First-principles data

Calculations on the Tc_Al defect in AlN (in its lowest form at each charge) with HSE06 (remark: not checked against measurements) yield a minimum principal component of the elastic dipole tensor, charge state +1, Fermi level at the valence band maximum (positive for expansion) of 3.3 eV, an elastic dipole tensor, middle principal component, q = +1, EF at VBM, positive if the defect expands the lattice of 4.9 eV and a P1 in the +1 charge state for EF = Ev (elastic dipole principal values ordered P1 ≥ P2 ≥ P3, positive for dilatation of the crystal) of 6.5 eV.
Calculations on Cu on Hf's site in HfZrO4 in Pc (an ordered alloy, in its lowest form at each charge) with r2SCAN (remark: the supercell may bias an open shell's anisotropy; not checked against measurements) yield a minimum principal component of the elastic dipole tensor, charge state -1, Fermi level at the valence band maximum (positive for expansion) of -4.4 eV, an elastic dipole tensor, middle principal component, q = -1, EF at VBM, positive if the defect expands the lattice of -2.6 eV and a P1 in the -1 charge state for EF = Ev (elastic dipole principal values ordered P1 ≥ P2 ≥ P3, positive for dilatation of the crystal) of 3.2 eV.
Calculations on the Sb_i defect in β-Si3N4 in P63/m (in the lowest form on its migration path) with PBEsol (remark: not checked against measurements) yield a minimum principal component of the elastic dipole tensor, charge state +1, Fermi level at the valence band maximum (positive for expansion) of 2.0 eV, an elastic dipole tensor, middle principal component, q = +1, EF at VBM, positive if the defect expands the lattice of 14.9 eV and a P1 in the +1 charge state for EF = Ev (elastic dipole principal values ordered P1 ≥ P2 ≥ P3, positive for dilatation of the crystal) of 14.9 eV.
Calculations on the Ca_i defect in corundum (Al2O3) (in the lowest form on its migration path) with r2SCAN (remark: not checked against measurements) yield a minimum principal component of the elastic dipole tensor, charge state +2, Fermi level at the valence band maximum (positive for expansion) of 23.8 eV, an elastic dipole tensor, middle principal component, q = +2, EF at VBM, positive if the defect expands the lattice of 29.9 eV and a P1 in the +2 charge state for EF = Ev (elastic dipole principal values ordered P1 ≥ P2 ≥ P3, positive for dilatation of the crystal) of 54.8 eV.
Calculations on the Sn_Ti defect in anatase (TiO2) (in its lowest form at each charge) with r2SCAN (remark: not checked against measurements) yield an algebraically smallest eigenvalue of Pij, the elastic dipole tensor, in the 0 charge state (positive if the crystal expands) of 8.8 eV, a median of the three elastic dipole tensor eigenvalues for the defect with charge 0 (positive when the crystal tends to expand) of 9.0 eV and a largest principal value of the elastic dipole tensor in charge state 0 (positive for lattice expansion) of 9.0 eV.
Calculations on the F_O defect in zircon-type HfSiO4 (in its lowest form at each charge) with r2SCAN (remark: a doubtful state; not checked against measurements) yield a minimum principal component of the elastic dipole tensor, charge state -1, Fermi level at the valence band maximum (positive for expansion) of 3.2 eV, an elastic dipole tensor, middle principal component, q = -1, EF at VBM, positive if the defect expands the lattice of 4.7 eV and a P1 in the -1 charge state for EF = Ev (elastic dipole principal values ordered P1 ≥ P2 ≥ P3, positive for dilatation of the crystal) of 17.0 eV.
Calculations on F on O's site next to a vacancy of Zn in wurtzite ZnO in P63mc (in its lowest form at each charge) with DD-r2SCAN (remark: not checked against measurements) yield an algebraically smallest eigenvalue of Pij, the elastic dipole tensor, in the 0 charge state (positive if the crystal expands) of 3.9 eV, a median of the three elastic dipole tensor eigenvalues for the defect with charge 0 (positive when the crystal tends to expand) of 4.3 eV and a largest principal value of the elastic dipole tensor in charge state 0 (positive for lattice expansion) of 5.9 eV.
Calculations on Al on Ga's site next to a vacancy of Ga in zinc-blende GaAs in F-43m (in the lowest form on its migration path) with HSE06 (remark: a rival form or path lies close; the same calculation in r2SCAN missed its lab check) yield a minimum principal component of the elastic dipole tensor, charge state -3, Fermi level at the valence band maximum (positive for expansion) of -6.3 eV, an elastic dipole tensor, middle principal component, q = -3, EF at VBM, positive if the defect expands the lattice of -6.1 eV and a P1 in the -3 charge state for EF = Ev (elastic dipole principal values ordered P1 ≥ P2 ≥ P3, positive for dilatation of the crystal) of -6.0 eV.